W$_3$V$_2$Ta$_2$ in R$\bar{3}$m was studied in SevenNet-0 (machine-learned potential), where its stiffness matrix element C44 equals 43.94 GPa, its ν (Hill average) equals 0.410, its longitudinal wave velocity of the polycrystalline aggregate equals 4.564 km/s, its aggregate shear-wave velocity V$_S$ equals 1.783 km/s and its Debye temperature from elastic constants equals 238.9 K.
Within PET-OMat-S (machine-learned potential), CuAgSb in P4/nmm is found to have a stiffness matrix element C44 of 24.49 GPa, a ν (Hill average) of 0.372, a longitudinal wave velocity of the polycrystalline aggregate of 3.638 km/s, an aggregate shear-wave velocity V$_S$ of 1.644 km/s and a Debye temperature from elastic constants of 207.5 K.
Al$_2$La$_2$Te in R$\bar{3}$m was studied in PET-MAD-S 1.6 (machine-learned potential), where its stiffness matrix element C44 equals 38.87 GPa, its ν (Hill average) equals 0.253, its longitudinal wave velocity of the polycrystalline aggregate equals 4.385 km/s, its aggregate shear-wave velocity V$_S$ equals 2.522 km/s and its Debye temperature from elastic constants equals 270.8 K.
Zn5SeTe4 in R3m was studied in PET-OMat-S (machine-learned potential), where its stiffness matrix element C44 equals 18.23 GPa, its ν (Hill average) equals 0.298, its longitudinal wave velocity of the polycrystalline aggregate equals 3.679 km/s, its aggregate shear-wave velocity V$_S$ equals 1.975 km/s and its Debye temperature from elastic constants equals 215.2 K.
Within GGA-PBEsol, Sr2Sc2Si2O in I4/mmm is found to have a stiffness matrix element C44 of 37.09 GPa, a ν (Hill average) of 0.200, a longitudinal wave velocity of the polycrystalline aggregate of 5.855 km/s, an aggregate shear-wave velocity V$_S$ of 3.586 km/s and a Debye temperature from elastic constants of 421.9 K.
AlGa$_2$PAs$_2$ in I$\bar{4}$m2 was studied in PET-OMat-S (machine-learned potential), where its stiffness matrix element C44 equals 52.07 GPa, its ν (Hill average) equals 0.243, its calculated Vickers hardness (empirical relation) equals 6.220 GPa, its longitudinal wave velocity of the polycrystalline aggregate equals 5.354 km/s, its aggregate shear-wave velocity V$_S$ equals 3.120 km/s and its Debye temperature from elastic constants equals 363.9 K.
HfAsSb in P4/nmm was studied in PET-MAD-S 1.6 (machine-learned potential), where its stiffness matrix element C44 equals 21.18 GPa, its ν (Hill average) equals 0.343, its longitudinal wave velocity of the polycrystalline aggregate equals 4.048 km/s, its aggregate shear-wave velocity V$_S$ equals 1.980 km/s and its Debye temperature from elastic constants equals 236.3 K.
Zn$_2$CdMgO$_4$ in R3m was studied in PET-MAD-S 1.6 (machine-learned potential), where its stiffness matrix element C44 equals 23.40 GPa, its ν (Hill average) equals 0.383, its longitudinal wave velocity of the polycrystalline aggregate equals 5.628 km/s, its aggregate shear-wave velocity V$_S$ equals 2.450 km/s and its Debye temperature from elastic constants equals 352.1 K.
Within MACE-MPA-0 (machine-learned potential), SrLa2AlN in P4/mmm is found to have a stiffness matrix element C44 of 37.65 GPa, a ν (Hill average) of 0.245, a longitudinal wave velocity of the polycrystalline aggregate of 4.555 km/s, an aggregate shear-wave velocity V$_S$ of 2.647 km/s and a Debye temperature from elastic constants of 293.5 K.
SnMg$_2$SiAs$_4$ in I$\bar{4}$ was studied in SevenNet-l3i5 (machine-learned potential), where its stiffness matrix element C44 equals 21.12 GPa, its ν (Hill average) equals 0.359, its longitudinal wave velocity of the polycrystalline aggregate equals 4.406 km/s, its aggregate shear-wave velocity V$_S$ equals 2.066 km/s and its Debye temperature from elastic constants equals 232.5 K.
Within PET-OMAD-S (machine-learned potential), SnInZr$_2$ in P4/mmm is found to have a stiffness matrix element C44 of 64.78 GPa, a ν (Hill average) of 0.340, a longitudinal wave velocity of the polycrystalline aggregate of 4.321 km/s, an aggregate shear-wave velocity V$_S$ of 2.128 km/s and a Debye temperature from elastic constants of 256.9 K.
Within HSE06 hybrid DFT, TaZr$_5$ in P$\bar{6}$2m (remark: doubtful: the cell is unstable against strain in DFT) is found to have a stiffness matrix element C44 of 36.03 GPa, a ν (Hill average) of 0.376, a longitudinal wave velocity of the polycrystalline aggregate of 4.391 km/s, an aggregate shear-wave velocity V$_S$ of 1.957 km/s and a Debye temperature from elastic constants of 233.0 K.
Within PET-MAD-S 1.6 (machine-learned potential), ZnFr$_2$F$_4$ in I4/mmm is found to have a stiffness matrix element C44 of 10.38 GPa, a ν (Hill average) of 0.298, a longitudinal wave velocity of the polycrystalline aggregate of 2.795 km/s, an aggregate shear-wave velocity V$_S$ of 1.499 km/s and a Debye temperature from elastic constants of 182.9 K.
Within PET-OMAD-S (machine-learned potential), BiTi$_2$Zr$_2$Sb in I4mm is found to have a stiffness matrix element C44 of 31.85 GPa, a ν (Hill average) of 0.342, a longitudinal wave velocity of the polycrystalline aggregate of 4.401 km/s, an aggregate shear-wave velocity V$_S$ of 2.158 km/s and a Debye temperature from elastic constants of 263.5 K.
IrRh$_2$V in P4/mmm was studied in PET-OMAD-S (machine-learned potential), where its stiffness matrix element C44 equals 221.9 GPa, its ν (Hill average) equals 0.238, its longitudinal wave velocity of the polycrystalline aggregate equals 6.138 km/s, its aggregate shear-wave velocity V$_S$ equals 3.601 km/s and its Debye temperature from elastic constants equals 500.9 K.
NiZrSi in P6$_3$mc was studied in PET-OMat-S (machine-learned potential), where its stiffness matrix element C44 equals 110.5 GPa, its ν (Hill average) equals 0.248, its longitudinal wave velocity of the polycrystalline aggregate equals 6.503 km/s, its aggregate shear-wave velocity V$_S$ equals 3.764 km/s and its Debye temperature from elastic constants equals 500.5 K.
Al$_2$CoRh in Fm$\bar{3}$m was studied in BEEF-vdW, where its stiffness matrix element C44 equals 116.7 GPa, its ν (Hill average) equals 0.283, its longitudinal wave velocity of the polycrystalline aggregate equals 6.569 km/s, its aggregate shear-wave velocity V$_S$ equals 3.613 km/s and its Debye temperature from elastic constants equals 513.7 K.
ZnHg$_2$CdTe$_4$ in I$\bar{4}$ was studied in MACE-MPA-0 (machine-learned potential), where its stiffness matrix element C44 equals 21.22 GPa, its ν (Hill average) equals 0.322, its longitudinal wave velocity of the polycrystalline aggregate equals 2.944 km/s, its aggregate shear-wave velocity V$_S$ equals 1.508 km/s and its Debye temperature from elastic constants equals 153.8 K.
Within SevenNet-0 (machine-learned potential), RbIF$_6$ in R$\bar{3}$ is found to have a stiffness matrix element C44 of 4.11 GPa, a ν (Hill average) of 0.200, a longitudinal wave velocity of the polycrystalline aggregate of 1.940 km/s, an aggregate shear-wave velocity V$_S$ of 1.188 km/s and a Debye temperature from elastic constants of 147.4 K.
Within PET-MAD-S 1.6 (machine-learned potential), Ag$_5$Pt in P$\bar{6}$2m is found to have a stiffness matrix element C44 of 28.72 GPa, a ν (Hill average) of 0.358, a longitudinal wave velocity of the polycrystalline aggregate of 3.560 km/s, an aggregate shear-wave velocity V$_S$ of 1.675 km/s and a Debye temperature from elastic constants of 218.3 K.
Within GGA-PBEsol, Al$_3$GaN$_2$P$_2$ in P3m1 is found to have a stiffness matrix element C44 of 42.66 GPa, a ν (Hill average) of 0.303, a calculated Vickers hardness (empirical relation) of 7.826 GPa, a longitudinal wave velocity of the polycrystalline aggregate of 7.484 km/s, an aggregate shear-wave velocity V$_S$ of 3.980 km/s and a Debye temperature from elastic constants of 533.7 K.
Within GGA-PBEsol, Ag$_3$SO$_4$F in P$\bar{4}$3m is found to have a stiffness matrix element C44 of 3.15 GPa, a ν (Hill average) of 0.477, a longitudinal wave velocity of the polycrystalline aggregate of 3.642 km/s, an aggregate shear-wave velocity V$_S$ of 0.762 km/s and a Debye temperature from elastic constants of 108.7 K.
HgCd$_2$SSe$_2$ in P3m1 was studied in N12, where its stiffness matrix element C44 equals 14.33 GPa, its ν (Hill average) equals 0.354, its longitudinal wave velocity of the polycrystalline aggregate equals 3.433 km/s, its aggregate shear-wave velocity V$_S$ equals 1.631 km/s and its Debye temperature from elastic constants equals 180.9 K.
AuVTi$_2$ in P4$_2$/mmc was studied in PET-MAD-S 1.6 (machine-learned potential), where its stiffness matrix element C44 equals 69.97 GPa, its ν (Hill average) equals 0.284, its longitudinal wave velocity of the polycrystalline aggregate equals 5.187 km/s, its aggregate shear-wave velocity V$_S$ equals 2.847 km/s and its Debye temperature from elastic constants equals 377.0 K.
Mn$_3$VNb$_2$ in P4/mmm was studied in MACE-MPA-0 (machine-learned potential), where its stiffness matrix element C44 equals 53.41 GPa, its ν (Hill average) equals 0.361, its longitudinal wave velocity of the polycrystalline aggregate equals 6.352 km/s, its aggregate shear-wave velocity V$_S$ equals 2.960 km/s and its Debye temperature from elastic constants equals 415.0 K.
Within Stillinger-Weber (force field), Hg$_3$Cd$_3$S$_2$Se$_4$ in P3m1 is found to have a stiffness matrix element C44 of 23.96 GPa, a ν (Hill average) of 0.295, a longitudinal wave velocity of the polycrystalline aggregate of 3.682 km/s, an aggregate shear-wave velocity V$_S$ of 1.984 km/s and a Debye temperature from elastic constants of 220.1 K.
HgCs$_2$S$_2$ in I4/mmm was studied in PET-OMat-S (machine-learned potential), where its stiffness matrix element C44 equals 2.35 GPa and its ν (Hill average) equals 0.322.
When CuGaSe2 (I-42d) is measured, the Debye temperature is 275 K (chalcopyrite). Within GGA-PBEsol, chalcopyrite CuGaSe2 in I-42d is found to have a stiffness matrix element C44 of 42.09 GPa, a ν (Hill average) of 0.310, a longitudinal wave velocity of the polycrystalline aggregate of 4.458 km/s, an aggregate shear-wave velocity V$_S$ of 2.340 km/s and a Debye temperature from elastic constants of 280.0 K.
HfZr$_2$C$_2$N in P$\bar{3}$m1 was studied in PET-OMAD-S (machine-learned potential), where its stiffness matrix element C44 equals 178.7 GPa, its ν (Hill average) equals 0.222, its longitudinal wave velocity of the polycrystalline aggregate equals 6.977 km/s, its aggregate shear-wave velocity V$_S$ equals 4.169 km/s and its Debye temperature from elastic constants equals 595.8 K.
WInScO$_6$ in P$\bar{3}$1c was studied in MACE-MPA-0+D3(BJ) (machine-learned potential), where its stiffness matrix element C44 equals 71.07 GPa, its ν (Hill average) equals 0.302, its longitudinal wave velocity of the polycrystalline aggregate equals 6.161 km/s, its aggregate shear-wave velocity V$_S$ equals 3.283 km/s and its Debye temperature from elastic constants equals 474.0 K.
BaSrZnN2 in I4mm was studied in PET-OMat-S (machine-learned potential), where its stiffness matrix element C44 equals 20.04 GPa, its ν (Hill average) equals 0.279, its longitudinal wave velocity of the polycrystalline aggregate equals 4.427 km/s, its aggregate shear-wave velocity V$_S$ equals 2.452 km/s and its Debye temperature from elastic constants equals 292.7 K.
Within PET-MAD-S 1.6 (machine-learned potential), Cu$_4$Sc$_3$Si$_2$ in P$\bar{6}$2m is found to have a stiffness matrix element C44 of 78.73 GPa, a ν (Hill average) of 0.253, a longitudinal wave velocity of the polycrystalline aggregate of 5.936 km/s, an aggregate shear-wave velocity V$_S$ of 3.416 km/s and a Debye temperature from elastic constants of 454.7 K.